Calculated properties

* 4H-silicon carbide, Mg–O complex (Mg_Si–Oᵢ), 4H polytype, charge -2, C1 symmetry, local vibrational mode: the highest of 2 found about its light atoms, mainly a stretch of C-O: r2SCAN Δω_harm (¹⁶O → ¹⁸O at the defect O) -32.7 cm-1, isotopic shift Δω in the harmonic approximation (¹³C relative to ¹²C at a site 1.41 Å from the O of the defect) -19.8 cm-1
* monoclinic HfO2 [P21/c], N on O's site next to Sr on Hf's site, charge +3, at a 3-fold site of O, C1 symmetry, local vibrational mode: the highest of 2, mainly a stretch of O-N: r2SCAN (remark: its lab check passed, but had no case like this) isotopic shift in harmonic frequency on replacing the defect's ¹⁴N with ¹⁵N -25.9 cm-1, Δω_harm (¹⁶O → ¹⁸O at an O site 1.25 Å from the defect N) -26.8 cm-1
* ordered Hf₀.₅Zr₀.₅O₂ [#7], C–H complex (C_O–Hᵢ), polar orthorhombic phase, Hf and Zr in alternate (001) planes, charge -1, at a 4-fold site of O, C1 symmetry, local vibrational mode: the highest of 3, mainly a stretch of C-H: r2SCAN Δω_harm (H→D at the defect) -786.6 cm-1, ratio of harmonic wavenumbers before and after replacing the H atom in the defect with deuterium 1.360, Δω_harm (¹²C→¹³C at defect C) -8.8 cm-1
* beta-silicon nitride [#176], B–C complex (B_Si–C_N), charge +2, C1 symmetry, local vibrational mode: the 2nd highest of 3: r2SCAN Δω_harm (¹¹B→¹⁰B at defect B) 31.6 cm-1, isotopic shift in harmonic frequency on replacing ¹⁴N with ¹⁵N at a site 1.47 Å from the defect's B -7.6 cm-1
* InP (indium(III) phosphide), P–Si complex (P_In–Si_In), charge +1, Cs symmetry, local vibrational mode: the 7th highest of 10 found about its light atoms, in a phonon gap: r2SCAN (remark: its lab check passed, but had no case like this; the defect has a further local mode, which wasn't calculated; further local modes may be missing) change in harmonic wavenumber when the defect's silicon-28 atom is replaced by silicon-30 -0.5 cm-1
* Si (silicon), O on a lattice site, charge -1, C2v symmetry, local vibrational mode: the highest of 2, an asymmetric Si-O-Si stretch: r2SCAN Δω_harm (¹⁶O → ¹⁸O at the defect O) -39.6 cm-1
* α-aluminium oxide, C–C complex (C_Al–C_Al), charge -4, C1 symmetry, local vibrational mode: the highest of 5, shared by the defect's C and C: r2SCAN (remark: its lab check passed, but had no case like this) ¹²C→¹³C isotope shift of the harmonic frequency with both defect C atoms substituted -68.9 cm-1, Δω_harm (¹⁶O → ¹⁸O at an O site 1.31 Å from the defect C) -3.2 cm-1
* quartz (silicon dioxide) [#154], C–Sn complex (C_O–Sn_Si), charge -1, C1 symmetry, local vibrational mode: the only one, mainly a stretch of Si-C, in a phonon gap: r2SCAN (remark: its lab check passed, but had no case like this) Δω_harm (¹²C→¹³C at defect C) -24.7 cm-1, isotopic shift Δν in the harmonic approximation (³⁰Si relative to ²⁸Si at a site 1.78 Å from the C of the defect) -7.3 cm-1
* GaN (gallium(III) nitride), H–N complex (Hᵢ–Nᵢ), charge +1, C1 symmetry, local vibrational mode: the 4th highest of 7, a bend or wag of H across its bond to N: r2SCAN Δω_harm (H→D at the defect) -300.6 cm-1, ratio of harmonic wavenumbers before and after replacing the H atom in the defect with deuterium 1.367, isotopic shift in harmonic frequency on replacing the defect's ¹⁴N with ¹⁵N -1.4 cm-1
* zinc blende Si₀.₅Ge₀.₅, Sn–H complex (Sn_Ge–Hᵢ), an ordered alloy, charge -1, C3v symmetry, local vibrational mode: the 4th highest of 4, mostly of atoms other than the defect's H, in a phonon gap: r2SCAN (remark: its lab check passed, but had no case like this; the cell may be too small) isotopic shift Δν in the harmonic approximation (³⁰Si relative to ²⁸Si at a site 1.61 Å from the H of the defect) -7.0 cm-1
* cubic yttrium(III) oxide [#206], Al–Si complex (Al_Y–Si_Y), charge -1, C1 symmetry, local vibrational mode: the highest of 5 found about its light atoms: r2SCAN (remark: its lab check passed, but had no case like this; the structure may be metastable in r2SCAN) change in harmonic wavenumber when the defect's silicon-28 atom is replaced by silicon-30 -2.8 cm-1
* beta-Ga2O3 [C2/m], C on O's site next to C on O's site, charge +2, at a 3-fold site of O, C1 symmetry, local vibrational mode: the only one, mainly a stretch of C-C: r2SCAN (remark: its lab check passed, but had no case like this) ¹²C→¹³C isotope shift of the harmonic frequency with both defect C atoms substituted -75.6 cm-1
* CaF2 [Fm-3m], O on F's site next to a vacancy of F, charge 0, C2v symmetry, local vibrational mode: the highest of 3: r2SCAN Δω_harm (¹⁶O → ¹⁸O at the defect O) -20.8 cm-1
* C (carbon) [#227], vacancy–H complex (V_C–Hᵢ), charge -1, C3v symmetry, local vibrational mode: the highest of 2, mainly a stretch of C-H: r2SCAN Δω_harm (H→D at the defect) -812.5 cm-1, ratio of harmonic wavenumbers before and after replacing the H atom in the defect with deuterium 1.360, isotopic shift Δω in the harmonic approximation (¹³C relative to ¹²C at a site 1.07 Å from the H of the defect) -8.8 cm-1
* InGaZnO₄ (IGZO) [#10], N at an interstitial site, Ga and Zn ordered in rows, charge +2, C1 symmetry, local vibrational mode: the highest of 3 found about its light atoms: r2SCAN (remark: its lab check passed, but had no case like this; further local modes may be missing) isotopic shift in harmonic frequency on replacing the defect's ¹⁴N with ¹⁵N -26.0 cm-1, Δω_harm (¹⁶O → ¹⁸O at an O site 1.34 Å from the defect N) -15.7 cm-1
* MgO [Fm-3m], B on Mg's site next to interstitial H, charge +2, Cs symmetry, local vibrational mode: the 3rd highest of 7: r2SCAN (remark: its lab check passed, but had no case like this) Δω_harm (¹¹B→¹⁰B at defect B) 41.4 cm-1
* anatase titania, N–H complex (N_O–Hᵢ), charge 0, Cs symmetry, local vibrational mode: the highest of 2, mainly a stretch of N-H: r2SCAN Δω_harm (H→D at the defect) -911.8 cm-1, ratio of harmonic wavenumbers before and after replacing the H atom in the defect with deuterium 1.372, isotopic shift in harmonic frequency on replacing the defect's ¹⁴N with ¹⁵N -6.9 cm-1
* zinc-blende GaP [F-43m], Cd on Ga's site next to interstitial H, charge 0, C3v symmetry, local vibrational mode: the highest of 4, mainly a stretch of P-H: r2SCAN Δω_harm (H→D at the defect) -720.2 cm-1, ratio of harmonic wavenumbers before and after replacing the H atom in the defect with deuterium 1.397
* bixbyite indium sesquioxide [#206], Si–H complex (Si_In–Hᵢ), charge +2, C1 symmetry, local vibrational mode: the 6th highest of 7: r2SCAN (remark: its lab check passed, but had no case like this) change in harmonic wavenumber when the defect's silicon-28 atom is replaced by silicon-30 -8.6 cm-1
* rutile stannic oxide [#136], In–H complex (In_Sn–Hᵢ), charge 0, C1 symmetry, local vibrational mode: the 3rd highest of 3, a bend or wag of H across its bond to O: r2SCAN (remark: may lie within the host's longitudinal optical band) Δω_harm (¹⁶O → ¹⁸O at an O site 0.98 Å from the defect H) -4.2 cm-1
* hafnon (hafnium orthosilicate), N–P complex (N_O–P_Si), charge -2, Cs symmetry, local vibrational mode: the 3rd highest of 3, in a phonon gap: r2SCAN (remark: its lab check passed, but had no case like this) isotopic shift in harmonic frequency on replacing the defect's ¹⁴N with ¹⁵N -7.9 cm-1, Δω_harm (¹⁶O → ¹⁸O at an O site 2.54 Å from the defect N) -19.4 cm-1
* rhombohedral lanthanum aluminum oxide [#167], H at an interstitial site, charge +1, C1 symmetry, local vibrational mode: the 2nd highest of 3, a bend or wag of H across its bond to O: r2SCAN Δω_harm (H→D at the defect) -325.9 cm-1, ratio of harmonic wavenumbers before and after replacing the H atom in the defect with deuterium 1.394
* monoclinic ZrO2 [P21/c], Sr on Zr's site next to interstitial H, charge -1, C1 symmetry, local vibrational mode: the highest of 2, mainly a stretch of O-H: r2SCAN (remark: the structure may be metastable in r2SCAN; rough, as the stretch pulls hard on its neighbours) Δω_harm (H→D at the defect) -938.5 cm-1, ratio of harmonic wavenumbers before and after replacing the H atom in the defect with deuterium 1.375, Δω_harm (¹⁶O → ¹⁸O at an O site 0.98 Å from the defect H) -10.8 cm-1
* molybdenite (molybdenum(IV) sulfide) [#194], substitutional N impurity at the S site, 2H polytype, at the measured lattice, charge 0, C3v symmetry, local vibrational mode: the highest of 3: r2SCAN isotopic shift in harmonic frequency on replacing the defect's ¹⁴N with ¹⁵N -17.4 cm-1